formula & space group & case & method & calculated band-gap energy [eV] \\
\hline
intermetallic Rh$_3$NiAl$_4$ & #123 & - & SCAN & 0.00 \\
WPd3 & I4/mmm & (100) surface, 3.8 Å film & TM & 0.00 \\